Task: estimate the PBEsol on r²SCAN geometries result for the I1 stacking fault on (0001) in InP [P63mc] (remark: not checked against measurements).
Answer: planar fault energy -11.5 mJ/m²

Q: What does HSE06 on r²SCAN geometries give for an In atom (bonded to 6 O; 3.21 Å from the defect) at an O vacancy holding two H (charge +2; as one H on metal and a hydroxyl; the missing O was bonded to 1 In, 1 Ga and 2 Zn; nearest metals Ga at 1.8 Å, In at 2.1 Å, Zn at 2.4 Å, Zn at 2.5 Å and In at 3.5 Å) in amorphous InGaZnO4 (cooled at 270 K/ps) (remark: such values missed their lab check, which had only other elements; a learned potential made the glass)?
A: The C_Q (e²qQ/h) of ¹¹⁵In is -208 MHz.

Task: estimate the r²SCAN+rVV10 result for wurtzite AlN alloyed with Lu at 8.33% of the cation sites ((0001) film, +3% biaxial strain, one Al44Lu4N48 SQS).
Answer: Al effective coordination number 4.0, mean bond length of aluminum atoms 1.923 Å, Lu effective coordination number 4.2, mean bond length of lutetium atoms 2.177 Å, N effective coordination number 3.9 and mean bond length of nitrogen atoms 1.932 Å

Task: estimate the B3LYP-D4/C-PCM with no outer waters result for aqueous-phase [Ga(C2H4NO2)(OH)(H2O)3]+ (octahedral, singlet, ligand bound by 1 amine N and 1 carboxyl O; ligand, in any protonation state: glycinate).
Answer: bond distance between the gallium centre and the carboxyl O donor atom 1.968 Å, distance from the Ga center to the coordinated amine nitrogen 2.061 Å, Ga–OOH distance 1.856 Å, shortest gallium–water bond length 2.080 Å and longest Ga–O(H2O) bond 2.103 Å

Q: What does r2SCAN give for a vacant O site near the interface of SiO2 on both polar faces of GaN (interface 2 between GaN (N face, (000-1)) and amorphous SiO2, 5.9 Å into the SiO2, 2 Si nearest neighbours, EF at VBM (GaN), with respect to O2 molecules) (remark: one site in one model; includes a wider rearrangement of the stack; not converged with the cell's size; not checked against measurements)?
A: The defect formation energy in charge state +2 is 2.60 eV and the defect formation energy in charge state +1 is 4.58 eV.

Task: estimate the RPA@PBEsol//r²SCAN+rVV10 result for the reaction O(surface) + H2S(g) → S(surface) + H2O(g) on initially bare bixbyite In2O3(111), after replacing 3.4 O per nm² by S (A = 1.78 nm² per surface cell) (remark: not checked against measurements).
Answer: average reaction energy from zero to this coverage -1.17 eV

Q: What does r²SCAN+rVV10//rev-vdW-DF2 give for the reaction Sc(CH3)Cp2* + H* → ScCp2* + CH4* on Al/Sc-terminated Al3Sc(111) (remark: this method puts whole depositions too far uphill)?
A: The reaction energy relative to isolated adsorbed species, without coadsorbate interactions is -0.23 eV.

Task: estimate the r²SCAN ΔSCF on r²SCAN+rVV10 geometries result for a C atom (in C6H14NSi; bonded to 3 H and C; one of 4 alike) of reacted SiH3(NiPr2) (split into C6H14NSi (on Ru) and 3 × H (on Ru)) on adsorbate-free Ru (0001) facet (at a coverage of 0.99/nm²) (remark: its lab check passed, but had no case like this; other products may be lower; the hole is probably overscreened in this small cell; a charge-transfer final state, so the main line may lie higher).
Answer: C 1s core-level binding energy (CLBE, Fermi-level reference, aligned to one measured peak) 284.58 eV

Task: estimate the rev-vdW-DF2//r²SCAN+rVV10 result for the etch step (*Si)SiF3 + H(g) → *Si• + SiHF3(g) (H• breaking the last Si-Si back bond; once the site has reacted with 2 F2) on Si(100)-(2×1) passivated with one F per dimer atom (two per dimer) (A = 1.18 nm² per surface cell) (remark: not checked against measurements).
Answer: binding energy of the reactant on the surface before reaction (negative if bound) -0.04 eV, overall reaction energy, separated reactants to separated products -1.85 eV, ΔE from separated reactants to adsorbed products, prior to desorption -2.23 eV and desorption energy of the gaseous reaction product 0.38 eV

Task: estimate the HSE06 result for interstitial C in β-Si3N4 [P63/m] (charge -1, spin 1/2, about Cs symmetry).
Answer: total spin population on the C atoms 0.03 electrons, total spin population on the N atoms 0.91 electrons and total spin population on the Si atoms 0.06 electrons

Task: estimate the r2SCAN result for Mo [#229] (under [110] uniaxial tensile stress).
Answer: small-strain Young's modulus 295 GPa

Task: estimate the HSE06-D3(BJ) on r²SCAN+rVV10 geometries result for one H2O molecule on free-standing monolayer h-BN with a four-atom hole (one N and its three neighbours) whose 6 rim atoms are replaced by O (remark: r2SCAN+rVV10 missed its lab check on the few such cases measured).
Answer: physisorption energy (negative if bound) -0.370 eV

Q: What does r²SCAN+rVV10 give for reconstructed hydroxylated hexagonal La2O3(0001) with OH groups after adsorption of 1.7 HF/nm² (A = 1.20 nm² per surface cell) (remark: a rebuilt layer, which a real surface needn't reach)?
A: The pre-modification mean Bader charge, lifted surface O bonded to 1 added H is -1.38 e, the mean Bader charge of lifted surface O bonded to 1 H from the added atoms, after modification is -1.30 e, the average pre-modification O–La bond distance over the unbroken backbonds of lifted surface O coordinated to 1 added H is 2.357 Å and the mean d(O–La) of intact back bonds after modification (lifted surface O bearing 1 added H) is 2.599 Å.

Task: estimate the rev-vdW-DF2 result for CH3N(CH2)CH3* → CH3N(CH)CH3* + H* on Rh(111).
Answer: length of the breaking C-H bond in the transition state 1.56 Å, ν‡ (magnitude of the imaginary frequency, fixed slab) 819 cm^-1, net Bader charge on the adsorbate in the activated complex -0.06 e and E_ZPE(TS) − E_ZPE(IS) -0.16 eV

Q: What does transition-state theory on rev-vdW-DF2//r²SCAN+rVV10 give for the reaction MoO2Cl2 → MoO2Cl* + Cl* on bare (111) face of platinum (in-plane cell area 1.07 nm², pressure of the gas 10 Pa) (remark: this method missed its lab check on sticking probabilities; a higher saddle may lie on the way; a lower path may exist; its electronic state is in doubt; the adsorbed molecule has a nearly broken bond)?
A: The Ea(from adsorbed state, 250 °C) in the Arrhenius rate law is 0.10 eV, the log10 of the rate constant from the adsorbed state in s⁻¹ at 250 °C is 12.2 and the log10 of forward reaction events per site per second at 250 °C, disregarding the reverse reaction is 4.2.

Q: What does r²SCAN+rVV10 give for wurtzite AlN alloyed with Sc at 37.5% of the cation sites (0 GPa, one Al30Sc18N48 quasirandom supercell, lowest of the unconstrained ferroelectric switching paths found, 48 formula units)?
A: The volume per cation at the transition state is 22.28 Å^3, the (c/a)_TS is 1.284 and the calculated bandgap (at the transition state) is 1.95 eV.

Task: estimate the transition-state theory on PBE0-D3(BJ) result for the gas-phase reaction SiH2Br2 + NH3 → SiHBr2(NH2) + H2 (remark: not checked against measurements; the barrier from the reactants' complex may be much higher).
Answer: log10(k_obs/s⁻¹) under pseudo-first-order conditions, 100 Pa co-reactant, 200 °C -11.7, log10(k_obs/s⁻¹) under pseudo-first-order conditions, 100 Pa co-reactant, 300 °C -9.1 and log10(k_obs/s⁻¹) under pseudo-first-order conditions, 100 Pa co-reactant, 400 °C -7.3

Task: estimate the r²SCAN-D4//ωB97X-D3(BJ) result for the product complex of the gas-phase silylation Al(CH3CH(CH3)O)(CH3)2 + Si2H6 → Al(CH3CH(CH3)O)(SiH3)(CH3) + SiH3CH3 (spin multiplicity 1) (remark: not checked against measurements).
Answer: relative enthalpy at 298 K (vs. separated reactants) -25.9 kJ mol⁻¹

Q: What does HSE06 give for Zn/Ge co-substituted wurtzite AlN with cation-site fractions of 4.17% Zn and 4.17% Ge (stress-free, Al44Zn2Ge2N48 SQS supercell, one configuration) (remark: this method missed its lab check)?
A: The calculated bandgap (counting any defect levels) is 4.96 eV.

Task: estimate the optB88-vdW//rev-vdW-DF2 result for the reaction Nb(N(CH3)2)5(g) + 2/3 Si3H8(g) → NbSi2(s) + 5 CH3NCH2(g) + 31/6 H2(g) (remark: this method missed its lab check, putting depositions too far uphill).
Answer: ZPE-uncorrected reaction energy (electronic energies only) 4.98 eV, Gibbs free energy of reaction at 200 °C and 1 bar partial pressure of each gas -1.57 eV, Gibbs free energy of reaction at 300 °C and 1 bar partial pressure of each gas -2.74 eV and Gibbs free energy of reaction at 400 °C and 1 bar partial pressure of each gas -3.90 eV

Task: estimate the HSE06 + Boltzmann transport with a constant mean free path result for LuOs3B2 [#191] (crystal structure from r2SCAN) (remark: not checked against measurements).
Answer: orbital contribution to the transverse MR ratio (3-axis avg., B·λ = 100 T·nm) 2.2 %, orbital contribution to the transverse MR ratio (3-axis avg., B·λ = 1000 T·nm) 46 %, orbital Δρ/ρ (B ∥ I, three-axis average, Bℓ = 100 T nm) 1.1 % and orbital Δρ/ρ (B ∥ I, three-axis average, Bℓ = 1000 T nm) 20 %

Q: What does ωB97M-V//r²SCAN+rVV10 give for the reaction SiH2Cl2(g) → SiHCl2* + H* (dissociative adsorption; SiHCl2 goes to the Ge atom and H to the Si atom) at the two atoms of one dimer (bare Si and bare Ge) on otherwise H-passivated Si(001)-2×1 surface (lateral cell area of 2.36 nm²) (remark: r2SCAN+rVV10 missed its lab check on barriers)?
A: The Ea from the adsorbed state is 0.29 eV, the saddle-point energy relative to the separated reactants is -0.15 eV, the reverse reaction barrier is 2.21 eV and the max(Ej − Ei) over all states i and later states j of the reaction path is 0.29 eV.

Q: What does r2SCAN give for heavily doped GaAs (F-43m) with 3.7% substitution of As by S ([S] = 8.1×10²⁰ cm⁻³) (non-SOC calculation, ordered array of neutral impurities, host at its undoped r2SCAN lattice constants) (remark: not checked against measurements; the sampled k-points may miss some valleys)?
A: The Fermi energy measured from the bottom of the conduction band in the dopant-free host with as many added electrons and a uniform neutralizing background is 0.776 eV.

Task: estimate the harmonic transition-state theory on r²SCAN+rVV10//rev-vdW-DF2 result for the reaction H2O* + Cl* → HCl* + OH* on Si/Ti-terminated C54-TiSi2(131) (axes a < b < c) (remark: the same calculation in rev-vdW-DF2 missed its lab check on barriers; freeing the products takes more than this barrier; a reactant or product has no intact minimum).
Answer: log10 of the forward rate constant in site⁻¹ s⁻¹ at 200 °C and unit coverages -1.1, log10 of the forward rate constant in site⁻¹ s⁻¹ at 300 °C and unit coverages 1.3 and log10 of the forward rate constant in site⁻¹ s⁻¹ at 400 °C and unit coverages 2.9

Q: What does RPBE-D3//r²SCAN+rVV10 give for MeOH adsorbed on fluorinated monoclinic ZrO2(-111), with 18.0 F per nm² (adsorbed without dissociation, 0.75/nm²) (remark: not checked against measurements; the surface is metastable, as it has a lower form; a bond of the surface opens)?
A: The adsorption energy E_ads (negative = exothermic) is -0.88 eV.

Q: What does ωB97M-V//ωB97X-D3(BJ) give for the removal of one neutral iodine atom from a free, rearranged CoOI⁺ ion to leave CoO⁺ (remark: not checked against measurements; unsure, as CCSD(T) disagrees)?
A: The dissociation energy at 0 K is 2.11 eV.

Task: estimate the r2SCAN result for O substituting for Si at the (111) coherent twin boundary in SiC [#216] (rotation-type twin, total supercell charge 0).
Answer: m_O at the fault-plane nearest site 0.00 Bohr magnetons and magnetic moment of the oxygen atom at a site remote from the fault plane 0.00 Bohr magnetons

Task: estimate the PBEsol on r²SCAN+rVV10 geometries result for a shorted MIM capacitor with a wurtzite Al0.67Sc0.33N(0001) dielectric and Pt(111) electrodes (8 cation planes thick, ordered alloy with zigzag chains of the rarer cation, fcc Pt strained to fit the film, abrupt single-domain model, with 2/3 N added for each outermost cation at its top interface, at the bottom electrode) (remark: the same calculation in r2SCAN+rVV10 missed its lab check; an electrode reconstructed; includes any change in the interface's bonding).
Answer: switching-induced shift of the electron injection barrier (P away from minus toward the electrode) -0.30 eV

Q: What does PBEsol give for Mo self-diffusion along the coincidence interface of Mo(001) with TiN(001) (8:9 coincidence cell, rotation angle 45°, TiN strained by -0.7% and -0.7%) (remark: the same calculation in r2SCAN missed its lab check; an idealized interface)?
A: The Evf of Mo is 0.47 eV and the SIA formation energy of Mo is 1.70 eV.

Task: estimate the scalar-relativistic r²SCAN result for a neutral C atom interacting with a neutral K atom in vacuum (lowest electronic state found, unrestricted calculation).
Answer: number of excess majority-spin electrons at a distance of 0.1 Å 1, number of excess majority-spin electrons at a distance of 0.125 Å 1, number of excess majority-spin electrons at a distance of 0.15 Å 1, number of excess majority-spin electrons at a distance of 0.2 Å 1, number of excess majority-spin electrons at a distance of 0.25 Å 1 and number of excess majority-spin electrons at a distance of 0.3 Å 1

Q: What does r²SCAN+rVV10 give for an unsupported (001) nanosheet comprising 5 cationic layers of m-Hf0.5Zr0.5O2 (P21/c) (alternating Hf and Zr planes, bare surfaces) (remark: not checked against measurements; the k-mesh can miss a band edge)?
A: The ionisation potential referenced to the higher of the two faces' vacuum levels is 7.32 eV, the ionisation potential referenced to the lower of the two faces' vacuum levels is 7.26 eV, the electron affinity referenced to the higher of the slab's two vacuum levels is 3.41 eV, the depth of the conduction band minimum below the lower of the two surface vacuum levels is 3.35 eV and the calculated bandgap (counting any surface states) is 3.92 eV.

Task: estimate the HISS result for vacant O site in amorphous Ga–Zn oxide (Ga:Zn = 2:1) (168-atom cell, configuration 1) (remark: a learned potential made the glass; not checked against measurements).
Answer: EC − ε(+2/0) with each charge state at its lowest-energy site 0.39 eV